First-principles data

Within HSE06, a sodium substitutional on indium (Na_In) in c-indium(III) oxide (Wyckoff 24d, CN = 6 (O), d_avg = 2.19 Å) (remark: a charge may not be stable; the host's gap may be too narrow) is found to have a charge-state transition level (+/2+) referenced to the VBM of 0.15 eV and a charge-state transition level (+/2+) under the CBM of 2.46 eV.

Within HISS, a chromium substitutional on gallium (Cr_Ga) in wurtzite gallium(III) nitride (space group P6₃mc, No. 186) (total magnetization (μB): 2 for q = +1, 3 for q = 0) (remark: this method missed its lab check) is found to have a charge-state transition level (0/+) referenced to the VBM of 2.00 eV and a donor ionization energy (0/+) of 2.06 eV.

A ruthenium substitutional on zirconium (Ru_Zr) in monoclinic zirconium dioxide (space group P2₁/c, No. 14) (most stable geometry for each charge state) was studied in DD-r²SCAN (remark: not checked against measurements), where its charge-state transition level (0/+) referenced to the VBM equals 2.28 eV, its shift per unit pressure of the (+1/0) defect level measured from the valence band edge, E_T − E_V equals 6 meV/GPa and its pressure derivative of the (+1/0) level depth below the conduction-band minimum equals -4 meV/GPa.

Within r²SCAN with HSE06 band edges, a nitrogen substitutional on fluorine (N_F) in rutile magnesium fluoride (remark: the host's gap may be too narrow) is found to have a charge-state transition level (0/+) referenced to the VBM of 2.42 eV, a donor ionization energy (0/+) of 7.05 eV, an acceptor ionization energy (-/0) of 6.19 eV, a charge-state transition level (-/0) under the CBM of 3.28 eV, a charge-state transition level (2-/-) referenced to the VBM of 8.41 eV and a charge-state transition level (2-/-) under the CBM of 1.06 eV.

Within rev-vdW-DF2, Pb on S's site in free-standing monolayer 2H-WS2 (remark: such values missed their lab check) is found to have an acceptor ionization energy (-/0) of 1.39 eV, a charge-state transition level (-/0) under the CBM of 0.48 eV, an ε(0/-1) − E_vac of -4.54 eV, a charge-state transition level (2-/-) referenced to the VBM of 2.44 eV, a charge-state transition level (2-/-) under the CBM of -0.57 eV and an ε(-1/-2) − E_vac of -3.49 eV.

A ruthenium substitutional on yttrium (Ru_Y) in Al3 N4 Y1 (space group Cm, No. 8) (atomically ordered alloy) was studied in r²SCAN with HSE06 band edges (remark: less sure for a partly filled d or f shell; a charge may not be stable; the host's gap may be too narrow), where its charge-state transition level (2-/-) referenced to the VBM equals 3.59 eV and its charge-state transition level (2-/-) under the CBM equals 0.12 eV.

A silver substitutional on germanium (Ag_Ge) in zinc-blende Ge₀.₅Si₀.₅ was studied in DD-RSH-CAM (remark: less sure for a partly filled d or f shell), where its charge-state transition level (0/+) referenced to the VBM equals 0.20 eV, its donor ionization energy (0/+) equals 0.81 eV, its acceptor ionization energy (-/0) equals 0.54 eV and its charge-state transition level (-/0) under the CBM equals 0.47 eV.

Within r²SCAN+rVV10 + spin-orbit coupling, Si_P in free-standing monolayer phosphorene (remark: depends on the cell's size; such values missed their lab check) is found to have a charge-state transition level (0/+) referenced to the VBM of -0.30 eV, a donor ionization energy (0/+) of 1.33 eV and an ε(+1/0) − E_vac of -5.49 eV.

A niobium substitutional on silicon (Nb_Si) in α-quartz silicon dioxide (space group P3₂21, No. 154) (most stable geometry for each charge state) was studied in r²SCAN (remark: not checked against measurements), where its charge-state transition level (0/+) referenced to the VBM equals 3.92 eV, its shift per unit pressure of the (+1/0) defect level measured from the valence band edge, E_T − E_V equals 22 meV/GPa and its pressure derivative of the (+1/0) level depth below the conduction-band minimum equals 71 meV/GPa.

Within r²SCAN, a palladium substitutional on magnesium (Pd_Mg) in rock-salt magnesia (most stable geometry for each charge state) (remark: not checked against measurements) is found to have an acceptor ionization energy (-/0) of 3.67 eV, a shift per unit pressure of the (0/-1) defect level measured from the valence band edge, E_T − E_V of 29 meV/GPa and a pressure derivative of the (0/-1) level depth below the conduction-band minimum of 32 meV/GPa.

Within r²SCAN, a sodium substitutional on hafnium (Na_Hf) in monoclinic hafnia (space group P2₁/c, No. 14) (total magnetization (μB): 1 for q = -2, 0 for q = -3) (remark: one charge is never the lowest (negative U); this method missed its lab check) is found to have a charge-state transition level (3-/2-) referenced to the VBM of 0.67 eV and a charge-state transition level (3-/2-) under the CBM of 3.91 eV.

Ni on Cu's site in Cu2O (space group Pn-3m) was studied in HSE06 (remark: spin-orbit coupling matters here, and is left out; less sure for a partly filled d or f shell; this method missed its lab check), where its charge-state transition level (0/+) referenced to the VBM equals 0.30 eV and its donor ionization energy (0/+) equals 1.73 eV.